Computed values

trigonal Ca3Ni2Zn2Sb4 [P-3m1, #164], 121Sb Mössbauer spectrum by r2SCAN → mean isomer shift against InSb 1.59 mm/s
orthorhombic CrGeON [Pmc21, #26] by r2SCAN → field gradient Vzz (Cr) -12.3 ×10²¹ V/m², field gradient's asymmetry (Cr) 0.21, quadrupole coupling size (Cr) 44.6 MHz, highest NQR line (Cr) 22.4 MHz, field gradient Vzz (Ge) -6.44 ×10²¹ V/m², field gradient's asymmetry (Ge) 0.63
tetragonal MgTaSn [P4/nmm, #129] by r2SCAN → permittivity at 633 nm (ε1) 13, permittivity at 633 nm (ε2) 19
monoclinic CaFe2Si4O12 [C2, #5] by HSE06 → theoretical least direct gap 4.10 eV
rhombohedral Na2RuTeO6 [R3, #146] by r2SCAN → other spins edge below the valence band top 0.67 eV, other spins edge above the conduction band bottom 1.43 eV
La2MoO5 [I4/m] by r2SCAN+U → bulk over shear modulus 2.33, longitudinal sound speed 5.88 km/s, transverse sound speed 3.07 km/s, mean sound speed 3.44 km/s, Debye temperature 413 K, minimum lattice thermal conductivity 1.1 W/(m K)
tetragonal La2Rh2Sn [P4/mbm, #127] by r2SCAN → colour CIELAB (L*) 76, colour CIELAB (a*) 2, colour CIELAB (b*) -1, colour CIELAB (C*) 3
ZrTiGe2Te2 [P4mm] by HSE06 → theoretical band gap 0.00 eV
tetragonal ErTiGe [P4/nmm, #129] by r2SCAN → shear modulus 61.9 GPa, Young's modulus 153 GPa, Poisson ratio 0.24, density 7.77 g/cm³, hydrostatic bulk modulus 96.2 GPa, universal anisotropy index 0.67
C15H13F [Cc] by r2SCAN+rVV10 → bulk over shear modulus 2.84, longitudinal sound speed 3.56 km/s, transverse sound speed 1.74 km/s, mean sound speed 1.96 km/s, Debye temperature 279 K, minimum lattice thermal conductivity 0.90 W/(m K)
rhombohedral LaTiO3 (lanthanum titanium trioxide) [R-3c, #167] by r2SCAN+U → electron density of states mass 2.3 m_e, effective density of conduction states at 300 K 8.9e+19 per cm³, distance to the next conduction band of its spin 0.00 eV, hole mass 5.8 m_e, hole density of states mass 11 m_e, effective density of valence states at 300 K 9e+20 per cm³
MgPtAuIn [F-43m] by r2SCAN → reflectance (450 nm) 70 %, reflectance (550 nm) 68 %, reflectance (633 nm) 60 %, reflectance (650 nm) 59 %
orthorhombic Ca2Au3Sn [Fmmm, #69] by r2SCAN → states at the Fermi level 0.28 per eV per atom
BaSrAuBi [F-43m] by r2SCAN+rVV10 → gap slope with pressure -28.1 meV/GPa, theoretical gap slope with log volume 1.06 eV, theoretical least direct gap slope with log volume 0.81 eV, hydrostatic bulk modulus 37.7 GPa
monoclinic Mn2CrSe6 [C2/m, #12] by r2SCAN+rVV10 → plasma frequency 2.16 eV, rms Fermi velocity 3.77 ×10⁵ m/s, resistivity times mean free path 42.6 ×10⁻¹⁶ Ω m², lowest plasma frequency 1.52 eV, highest plasma frequency 2.71 eV, resistivity times mean free path along best axis 26.2 ×10⁻¹⁶ Ω m²
tetragonal Ba2LaIrO6 [P42/m, #84] by r2SCAN → Neel temperature 37 K, mean field temperature 91 K, Curie Weiss temperature 30 K, magnon bandwidth 38 meV, fastest magnon speed 24 km/s
monoclinic La3Ir2Ge4 [C2/m, #12] by r2SCAN → states at Fermi level with spin-orbit coupling 0.58 per eV per atom
Pd6AuZn2 [P42/mnm] by r2SCAN → volume 14.9 Å³/atom
Zn(C2NF3)2(AsF6)2 [P21/c] by r2SCAN+rVV10 → quadrupole coupling size (As) 31.9 MHz, highest NQR line (As) 16.4 MHz, field gradient Vzz (N) -5.58 ×10²¹ V/m², field gradient's asymmetry (N) 0.06, quadrupole coupling size (N) 2.76 MHz, highest NQR line (N) 2.11 MHz
Mg3In [I4/mmm] by r2SCAN → plasma frequency 7.90 eV, rms Fermi velocity 12.0 ×10⁵ m/s, resistivity times mean free path 9.79 ×10⁻¹⁶ Ω m², lowest plasma frequency 7.86 eV, highest plasma frequency 7.98 eV, resistivity times mean free path along best axis 9.75 ×10⁻¹⁶ Ω m²
monoclinic La4AsTe2Se [P2/m, #10] by r2SCAN+rVV10 → resistivity times mean free path along worst axis 36.3 ×10⁻¹⁶ Ω m²
triclinic Hf7ZrO16 [P-1, #2] by GW (G₀W₀@r2SCAN) → quasiparticle weight at valence top 0.78, quasiparticle weight at conduction bottom 0.83, theoretical band gap with spin-orbit coupling 6.04 eV
rhombohedral Tl2HfI6 [R-3, #148] by r2SCAN+rVV10 → mean Bader basin volume (Tl) 34.0 Å³, mean Bader basin volume (Hf) 14.0 Å³, mean Bader basin volume (I) 46.2 Å³
orthorhombic BaCa2WN4 [Pmn21, #31] by r2SCAN → quadrupole coupling size (Ca) 1.81 MHz, highest NQR line (Ca) 0.373 MHz, field gradient Vzz (W) 11.4 ×10²¹ V/m², field gradient's asymmetry (W) 0.14